DFT results

We ran r2SCAN+U on Cs₂V₂Br₅F [Amm2] and found that its density is 4.18 g/cm³ and its energy above competing phases is 33 meV/atom. When NaMnAs [P6̄2m] is calculated with DFT (r2SCAN), the density is 4.35 g/cm³, the energy above competing phases is 187 meV/atom and the cohesive energy is 2.89 eV/atom. In the lab, NaMnAs (Cu2Sb type, P4/nmm) shows a density of 4.09 g/cm³ (measured density). We ran DFT (r2SCAN) on Be2ScF7 [R-3] and found that its density is 2.12 g/cm³, its energy above competing phases is 10 meV/atom and its cohesive energy is 5.57 eV/atom. We ran rev-vdW-DF2 on S₅O₄ [I4̄] and found that its density is 2.45 g/cm³ and its energy above competing phases is 144 meV/atom. When Ba₅Mo₂Tc₂O₁₅ [P6₃mc] is calculated with r2SCAN+U, the density is 6.54 g/cm³ and the energy above competing phases is 24 meV/atom. When Co4Ta5Te6 [P-3m1] is calculated with r2SCAN+rVV10, the density is 9.22 g/cm³, the energy above competing phases is 66 meV/atom, the cohesive energy is 5.41 eV/atom and the states at Fermi level is 0.15 per eV per atom. When ordered Na₀.₅Li₀.₅AuGe [Imm2] is calculated with DFT (r2SCAN), the density is 8.28 g/cm³, the energy above competing phases is 7 meV/atom, the cohesive energy is 3.22 eV/atom and the states at Fermi level is 0.25 per eV per atom. We ran DFT (PBE) on ZnHfN₂ [P3m1] and found that its density is 9.17 g/cm³ and its cohesive energy is 5.45 eV/atom. We ran DFT (PBE) on Rb₃Ag₃As₂ [R3̄m] and found that its density is 4.83 g/cm³, its energy above competing phases is -57 meV/atom and its cohesive energy is 2.33 eV/atom. We ran r2SCAN+rVV10 on NaFeSe₂ [I4̄2d] and found that its density is 3.81 g/cm³, its energy above competing phases is 32 meV/atom and its cohesive energy is 3.60 eV/atom. We ran DFT (r2SCAN) on Ho₂NiPt₇ [Pmm2] and found that its density is 17.86 g/cm³, its energy above competing phases is 54 meV/atom and its states at Fermi level is 0.66 per eV per atom. We ran r2SCAN+rVV10 on Mg₈O₇(OH)₂ [P1̄] and found that its density is 3.36 g/cm³ and its energy above competing phases is 41 meV/atom. When C36 TiCr2 [P63/mmc] is calculated with DFT (r2SCAN), the density is 6.35 g/cm³, the energy above competing phases is 91 meV/atom, the cohesive energy is 3.80 eV/atom and the states at Fermi level is 0.52 per eV per atom. When Ba₃Y₄O₉ [R3̄c] is calculated with DFT (r2SCAN), the density is 5.56 g/cm³ and the cohesive energy is 6.49 eV/atom. We ran DFT (r2SCAN) on Ho₃Mg₃CuAu₂H₃ [P6̄2m] and found that its density is 8.64 g/cm³ and its states at Fermi level is 0.485 per eV per atom. We ran r2SCAN+rVV10 on ThP₂O₇ [P2₁/m] and found that its density is 4.01 g/cm³, its energy above competing phases is 30 meV/atom and its cohesive energy is 6.32 eV/atom. In experiments on ThP2O7 (α, cubic, Pa-3), the density is 4.06 g/cm³ (powder). We ran r2SCAN+U on Ca₂MnSbO₆ [P1̄] and found that its density is 5.00 g/cm³ and its energy above competing phases is -11 meV/atom. When Ba₅Ti₃O₁₁ [Amm2] is calculated with DFT (r2SCAN), the density is 5.96 g/cm³, the energy above competing phases is 10 meV/atom and the cohesive energy is 6.23 eV/atom. We ran DFT (r2SCAN) on Fe₄Co₃Rh [R3̄m] and found that its density is 8.71 g/cm³, its energy above competing phases is 20 meV/atom, its cohesive energy is 4.99 eV/atom and its states at Fermi level is 0.47 per eV per atom. When ScCr₂F₇ [C2/m] is calculated with r2SCAN+U, the density is 3.20 g/cm³ and the energy above competing phases is 60 meV/atom. We ran r2SCAN+rVV10 on RbLiS [P4/nmm] and found that its density is 2.99 g/cm³, its energy above competing phases is -43 meV/atom and its cohesive energy is 3.25 eV/atom. We ran DFT (PBE) on NiPtF6 [P-31c] and found that its density is 6.24 g/cm³, its energy above competing phases is 10 meV/atom and its cohesive energy is 3.65 eV/atom. In the lab, NiPtF6 (LiSbF6 type, R-3) shows a density of 6.35 g/cm³ (powder). We ran DFT (r2SCAN) on La₃V₂N₆ [I4/mmm] and found that its density is 6.58 g/cm³, its cohesive energy is 6.07 eV/atom and its states at Fermi level is 0.25 per eV per atom. When ZrNbI₅ [P1̄] is calculated with r2SCAN+D4, the density is 5.63 g/cm³ and the energy above competing phases is 13 meV/atom. We ran DFT (r2SCAN) on K₂PbO₃ [P6₃/mcm] and found that its density is 5.70 g/cm³, its energy above competing phases is -60 meV/atom and its cohesive energy is 3.58 eV/atom. When double perovskite La₂MgSnO₆ is calculated with DFT (r2SCAN), the density is 6.61 g/cm³, the energy above competing phases is -13 meV/atom and the cohesive energy is 6.06 eV/atom. When α-quartz GeO₂ [P3₁21] is calculated with DFT (r2SCAN), the density is 4.26 g/cm³ and the cohesive energy is 4.95 eV/atom. Experiment gives it a density of 4.25 g/cm³ (hexagonal, 298 K) and a cohesive energy of 4.9094 eV per atom (hexagonal, 0 K). We ran DFT (r2SCAN) on Li2TiSe2 [P-3m1] and found that its density is 3.97 g/cm³, its energy above competing phases is 97 meV/atom and its cohesive energy is 3.85 eV/atom. When Ru₃Ge₃As₄ [Im3̄m] is calculated with DFT (r2SCAN), the density is 8.29 g/cm³, the energy above competing phases is 185 meV/atom, the cohesive energy is 4.37 eV/atom and the states at Fermi level is 0.31 per eV per atom. When CaPbBr4 [C2/m] is calculated with r2SCAN+rVV10, the density is 4.65 g/cm³, the energy above competing phases is 17 meV/atom and the cohesive energy is 3.53 eV/atom. When KTaF₆ [R3̄] is calculated with DFT (r2SCAN), the density is 4.61 g/cm³ and the cohesive energy is 5.27 eV/atom. When GdZnAl [P63mc] is calculated with DFT (r2SCAN), the density is 6.56 g/cm³, the energy above competing phases is 8 meV/atom, the cohesive energy is 3.51 eV/atom and the states at Fermi level is 0.12 per eV per atom.